The Al primary knock-on atom (PKA) in aluminum oxide (Al2O3) (α-Al2O3 structure type, 6 coordinating O atoms, supercell of 190 atoms at 0 K, momentum imparted along [0.05 0.95 -1 -0.04], 38° from the vector to a coordinating atom, O atom 4.3 Å ahead lying 0.8 Å off the recoil line) was studied in r²SCAN molecular dynamics, where its greatest kinetic energy of any other atom (after a recoil of 11.9 eV) equals 1.9 eV, its greatest kinetic energy of any other atom (after a recoil of 14.3 eV) equals 2.2 eV, its greatest kinetic energy of any other atom (after a recoil of 15.7 eV) equals 2.5 eV and its greatest kinetic energy of any other atom (after a recoil of 17.2 eV) equals 2.7 eV.
A free-standing (100) slab, 0.8 nm thick, of copper dialuminide (CuAl2) [I4/mcm] (8 atomic layers, symmetric Al termination, as-cut d_12 = 1.09 Å to the subsurface Al layer, T = 300 K, I ∥ [001], atomic-sphere projection) was studied in r2SCAN, where its share of the ballistic conductance (layer 1 from the top, Al) equals 8.3 %, its share of the ballistic conductance (layer 2 from the top, Al) equals 10.5 %, its share of the ballistic conductance (layer 3 from the top, Cu) equals 23.3 % and its share of the ballistic conductance (layer 4 from the top, Al) equals 8.0 %.
Within r²SCAN+rVV10, an O atom (in C3H11HfO3Si; bonded to H and Hf; accepting an H bond from O; one of 2 alike) of the adsorbed product of the step Hf-O-H* + SiMe3(NMe2) → Hf-O-SiMe3* + HNMe2 (earlier: HfCl4 binds at O-H and loses Cl as HCl, then H2O replaces the grafted group's Cl with OH, releasing HCl (three times)) on α-cristobalite SiO2(101) with 4.9 single silanols per nm² (coverage 0.61 per nm²) (remark: the product may have lower forms) is found to have a bond length O-H of 0.96 Å, a bond length O-Hf of 1.98 Å, a hydrogen-bond length from H to its acceptor (accepted from O) of 1.83 Å and a height above the adsorbate-free surface's top heavy atom of 1.6 Å.
Within PBE0-D3(BJ), gaseous Co(mmp)3 (mmp: 1-methoxy-2-methyl-2-propoxo) (remark: a ground state's spin is unsure) is found to have an energy of the triplet relative to the quintet of 22.0 kJ/mol and an energy of the broken-symmetry singlet relative to the quintet of 62.9 kJ/mol.
Within DD-PBE0 on HSE06 geometries, the vacancy–vacancy complex (Va_{Zn}–Va_{O}) in zinc oxide (ZnO) (charge +1, spin 1/2, about C1 symmetry, nucleus: O with 4 Zn at 1.95 to 1.98 Å, 3.02 Å from the atom with the most spin) is found to have an isotropic ¹⁷O hyperfine coupling a of -4.04 MHz, an axial ¹⁷O hyperfine coupling b (A∥ = a + 2b) of -6.37 MHz, a quadrupole coupling eQVzz/h of ¹⁷O of -0.66 MHz and a net spin on the atom (in its Voronoi cell) of 0.035 electrons.
Within r²SCAN+rVV10, the reaction Si-F + NH3 → Si-NH2 + HF of one molecule with one Si-F bond in fluorine-doped silicate glass (SiOF) with 7 at% F (Si36F8O68 supercell) (at one 1.58 Å bond picked as typical, with the attacked Si bonded to F at 1.58, O at 1.60, O at 1.61 and O at 1.61 Å, and the leaving F to 1 Si, before the molecule comes) (remark: the glass is a bond-switching model) is found to have a Bader charge of the attacked Si of 3.28 e and a Bader charge of the leaving F of -0.85 e.
the gas-phase atomization of CF to C + F was studied in r²SCAN-D4//ωB97X-D3(BJ) (remark: not checked against measurements), where its bond dissociation energy at 0 K equals 5.74 eV.
Within PBEsol, an anatase TiO2/ZrO2 (001) superlattice (1 and 1 cation planes in turn, stress-free, space group C2, the ideal anatase cell's axes a ≤ b, single domain at 0 K and fixed strain) (remark: the same calculation in r2SCAN+rVV10 missed its lab check; the cell is polar, so this may be a frozen ferroelectric's response) is found to have a permittivity between fields of ±1 MV/cm (normal to the layers) of 27.6, a polarization induced by 1 MV/cm (normal to the layers) of 2.35 μC/cm² and an energy density stored at 1 MV/cm (normal to the layers) of 1.18 J/cm³.
A C atom (in a molecule with no bond to the surface; bonded to 3 H and Si; one of 6 alike) of intact adsorbed SiMe3(NHSiMe3) on amorphous InGaZnO4 with 6.9 OH per nm² (coverage 0.86 per nm²) was studied in PBEsol ΔSCF on r²SCAN+rVV10 geometries (remark: not checked against measurements; one small patch, and a learned potential made the glass; the surface is metastable, as it has a lower form), where its core-level C 1s binding-energy shift (relative to C bonded to 3 H and Si in gaseous SiMe3(NHSiMe3)) equals -0.42 eV.
Within PBEsol, a random distribution of aluminum vacancies in scandium trialuminide (Al3Sc) [Pm-3m] (defect-to-lattice-site ratio 2.9:100, corresponding to 4% of the aluminum positions) is found to have a density of states at the Fermi level of 0.33 states/(eV atom).
an O vacancy near the interface of SiO2 on Si0.75Ge0.25(001) strained to Si (5.7 Å into the amorphous SiO2 from interface 1, total charge 0, reaction: Si-Si + H2 → Si-H + H-Si) was studied in HSE06 + transition-state theory with a kT/h prefactor (remark: one path at one site in one model; not checked against measurements), where its log10 of the zero-point-corrected forward rate per second (at 125 °C) equals -8.2, its log10 of the zero-point-corrected forward rate per second (at 400 °C) equals 0.7, its log10 of the zero-point-corrected reverse rate per second (at 125 °C) equals -30.6 and its log10 of the zero-point-corrected reverse rate per second (at 400 °C) equals -12.6.
Within optB88-vdW//r²SCAN+rVV10, an inhibitor layer of butanethiol (bound by BuSH + NH2* → C4H9S* + NH3) on aminated monoclinic HfO2(001), with 3.8 bridging NH2 and 3.8 bridging OH per nm² (1.06 nm² cell) (remark: r2SCAN+rVV10 missed its lab check on layers' densities and losses; the slab has a lower form) is found to have a saturation coverage (until sites run out or further molecules gain over 0.5 eV less than the first) of 3.8 molecules per nm².